Simulation summary

PBEsol run on NbV2C in Cmcm, (010) surface, 4.4 Å film finished: work function = 3.94 eV
PBEsol run on hexagonal Hf2ZrMo3N6 in P-62m, (10-10) slab, d_slab = 4.4 Å finished: work function = 3.99 eV
HSE06 run on VCoGe in Pnma, (100) surface, 11.9 Å film finished: work function = 3.97 eV
optB88-vdW run on Cs3Rb3Bi2, (11-20)-oriented film, ≈10 Å thick, Cs → K substitution at the outermost Cs sites (remark: doubtful) finished: work function = 2.77 eV